DFT results

- CH3CH(CH3)NC(CH3)NC(CH2)CH3* → CH3CH(CH3)NC(CH3)NC(CH)CH3* + H* on Al/Ni-terminated NiAl(110): RPBE//rev-vdW-DF2 reaction barrier measured from the adsorbed reactant 0.84 eV
- dissociation of adsorbed W(CH3C(CH2)(CH3)N) into W* and CH3C(CH2)(CH3)N* on W(110): optB88-vdW//rev-vdW-DF2 (remark: the same calculation in rev-vdW-DF2 missed its lab check; the saddle is mainly another motion than the bond's breaking) reaction barrier measured from the adsorbed reactant 0.16 eV
- CH3CH(a) → CH3C(a) + H(a) on the Mo(110) facet: r2SCAN+rVV10//rev-vdW-DF2 (remark: the same calculation in rev-vdW-DF2 missed its lab check) reaction barrier measured from the adsorbed reactant 0.17 eV
- CH3N(CH2)CH2O(a) → CH3N(CH2)CHO(a) + H(a) on the Cu(111) facet: r2SCAN+rVV10//rev-vdW-DF2 (remark: the same calculation in rev-vdW-DF2 missed its lab check) reaction barrier measured from the adsorbed reactant 0.67 eV
- Al(CH3)F(a) → Al(CH3)(a) + F(a) on the Rh(111) facet: RPBE//rev-vdW-DF2 reaction barrier measured from the adsorbed reactant 1.30 eV
- the reaction acac* → CH3CCHC(CH3)O* + O* on Al/Co-terminated CoAl(110), acac: acetylacetonate: rev-vdW-DF2 (remark: this method missed its lab check) reaction barrier measured from the adsorbed reactant 0.57 eV
- ligand-dissociation step Ru(cyclo[C(CHCH3)CHCHCHCH])* ⟶ Ru* + cyclo[C(CHCH3)CHCHCHCH]* at the Ru(10-11) surface: rev-vdW-DF2 (remark: this method missed its lab check) reaction barrier measured from the adsorbed reactant 0.27 eV
- the reaction SiH3* → SiH2* + H* on Si-terminated CoSi2(111): RPBE//rev-vdW-DF2 reaction barrier measured from the adsorbed reactant 0.31 eV